Computed values

We ran rev-vdW-DF2 on the decomposition of surface-bound CH2CHCH to surface-bound CH2CHC and hydrogen adatom on Pt(111) (remark: this method missed its lab check) and found that its forward activation barrier from the adsorbed reactant is 0.48 eV.
When Ta diffusion along the (21-31) twin boundary in hcp Ru is calculated with DFT-PBEsol (remark: the same calculation in r2SCAN missed its lab check; may depend on the cell's width), the minimum activation energy over directions, referenced to bulk diffusion is -1.85 eV and the activation energy of the triple product sδD_gb minus that of bulk diffusion (easiest direction) is -2.49 eV.
When Co_Si in disilicon dinitride oxide (Si2N2O) [Cmc21] (net spin 6 μB at charge +1 and 5 μB at charge 0) is calculated with DD-r2SCAN (remark: such values missed their lab check), the vertical emission energy for radiative electron capture at charge state +1 is 5.93 eV, the vertical defect-to-conduction-band transition energy, initial charge 0 is 7.76 eV, the vertical photoluminescence energy for hole capture at charge 0 is 0.29 eV and the vertical absorption energy for exciting a valence band electron to the defect at charge +1 is 2.12 eV.
When interstitially incorporated W in amorphous Ga2O3 (charge +5, Fermi level at mid-gap, mean over cells' lowest sites) is calculated with PBEsol on r2SCAN geometries (remark: not checked against measurements; a learned potential made the glass; charge or spin leaves the guest in some cells; an electronic state is unsure), the solution energy relative to bulk W is -2.57 eV and the solution energy referenced to the isolated W atom is -11.71 eV.
We ran r2SCAN on r2SCAN+rVV10 geometries on an F atom (bonded to C, and to Mg of the surface) of intact adsorbed hexafluoroacetylacetone (enol) on pristine MgO (100) facet (coverage 0.71 per nm²) (remark: at best metastable, as a reacted form is lower; a bond of the surface opens) and found that its ground-state QTAIM charge of F is -0.69 e, its atoms-in-molecules (AIM) charge on F with the core vacancy present and its charge counted is 0.03 e and its Bader electrons gained by the adsorbate upon core-hole creation (overestimates the charge transfer) is 0.11.
When Li_Zr in ordered Hf0.5Zr0.5O2 [P21] (an ordered alloy) is calculated with DFT-HSE06, the most positive stable charge is 2 e and the q_min (lowest stable charge state) is -3 e.
We ran rev-vdW-DF2//r2SCAN+rVV10 on the etch step Cl2(g) → Cl (held as an anion, near the surface but with no covalent bond to it) + Cl (on 1 Se) (Cl2 breaking its Cl-Cl bond) on monolayer WSe2 (1.51 nm² cell) (remark: not checked against measurements) and found that its reaction barrier measured from the adsorbed initial state is 0.99 eV, its ΔETS vs. isolated reactants is 0.67 eV and its backward barrier is 0.19 eV.
We ran PBEsol ΔSCF on r2SCAN geometries on an added O atom (bonded to 1 Ti at 1.75 Å and 2 Zr at 2.30 to 2.38 Å; 2.5 Å into the monoclinic ZrO2(010) from the electrode's outer plane) at interstitial O (2.5 Å into the monoclinic ZrO2(010) from the electrode's outer plane) in a stack of (010)-oriented monoclinic ZrO2 between two (001)-oriented TiN electrodes with O added at an areal density of 5.5 nm⁻² (remark: atoms' shifts narrowly missed their lab check; one small model of the interface; includes a wider rearrangement of the stack; atoms move off their sites; the shift's zero is unsure by a few tenths of an eV) and found that its O 1s BE shift (zero at the mean line of defect-free monoclinic ZrO2(010), 3–5.5 Å from the metal) is -0.76 eV, its initial-state O 1s binding-energy shift with respect to the mean peak position 3–5.5 Å from the metal in monoclinic ZrO2(010) without the defect is -0.16 eV and its final-state term of ΔEB(O 1s) relative to the mean EB at 3–5.5 Å from the metal in defect-free monoclinic ZrO2(010) is -0.60 eV.
When an O atom (bonded to 2 Ga and 1 Zn; 2.87 Å from the defect) at interstitial H (charge -1; as a hydroxyl; nearest metals Ga at 2.3 Å, Ga at 2.4 Å, Ga at 2.4 Å, Zn at 2.7 Å and Ga at 3.1 Å) in amorphous gallium zinc oxide with an atomic Ga:Zn ratio of 5:1 is calculated with LAK on r2SCAN geometries (remark: such values missed their lab check; a learned potential made the glass; metals trap two of the electrons; includes a lasting rearrangement of the glass), the ¹⁷O quadrupole coupling constant (C_Q) is 5.14 MHz.
When an N atom (in C8H21N3Ta; bonded to 2 H and Ta) of the adsorbed product of the step N-Ta(NtBu)(NEt2)2* + NH3 → N-Ta(NtBu)(NH2)(NEt2)* + HNEt2 (earlier: Ta(NtBu)(NEt2)3 binds at N-H and loses NEt2 as HNEt2) on (0001) face of beta-Si3N4 bearing 6.0 NH2 and 6.0 NH species per square nanometre (coverage 0.67 per nm²) is calculated with PBEsol ΔSCF on r2SCAN+rVV10 geometries (remark: its lab check passed, but had no case like this; the product may have lower forms), the EB(N 1s) (adsorbate-free surface E_vac = 0, calibrated to one experimental line) is 402.54 eV and the N 1s core-level shift with respect to the substrate line is 1.99 eV.
When an O atom (bonded to 1 In, 1 Ga and 1 Zn; 1.64 Å from the defect) at an O vacancy holding two H (charge +2; as one H on metal and a hydroxyl; the missing O was bonded to 1 In, 1 Ga and 1 Zn; nearest metals Zn at 1.9 Å, Ga at 2.1 Å, In at 2.9 Å, Ga at 3.3 Å and Ga at 3.3 Å) in amorphous oxide with a metal composition of In:Ga:Zn = 1:2:1 is calculated with LAK on r2SCAN geometries (remark: such values missed their lab check; a learned potential made the glass), the ¹⁷O quadrupole coupling constant (C_Q) is -3.87 MHz.
We ran DFT-HSE06 on interstitial Pt in Ga7AlAs8 [F-43m] (an ordered alloy) and found that its r_min(Pt–Ga), charge state q = 0 is 2.42 angstrom.
We ran r2SCAN+rVV10 on an SnS-type monolayer of PbSnSeTe (Sn and Te above, Pb and Se below) (relaxed from a polar start) (remark: not checked against measurements) and found that its Z_eff per metal atom over its polar displacement is 5.6 e.
When AlN with dual cation substitution by Zn (16.7%) and Si (16.7%) in the layered-hexagonal (h-BN-type) phase, layers held planar (clamped to the wurtzite phase's (0001) plane at -2% biaxial strain, one quasi-random Al32Zn8Si8N48 cell) is calculated with r2SCAN+rVV10, the volume per cation is 19.69 Å3, the c/a ratio is 1.625 and the average biaxial film stress σf (compressive negative) is -33.6 GPa.
When a Ga atom (bonded to 5 O at 1.88 to 1.97 Å) in amorphous indium gallium oxide with an atomic In:Ga ratio of 1:5 (defect-free, quenched sample 5) is calculated with LAK on r2SCAN geometries (remark: such values missed their lab check; a learned potential made the glass), the ⁷¹Ga C_Q is 16.9 MHz.
When the recoil ejection of O from the surface of fluorinated monoclinic ZrO2(-111) surface with 18.0 F atoms per nm² (kick 50° from the outward normal at a random open azimuth to the O atom, which has 3 O-Zr bonds to the surface and lies 1.89 Å below the highest atom, 1.33 nm² cell at 0 K) is calculated with r2SCAN molecular dynamics (remark: not checked against measurements), the estimated final outward KE of ejected O following a recoil of 16.4 eV is 1.74 eV and the estimated final outward KE of ejected O following a recoil of 21.17 eV is 4.78 eV.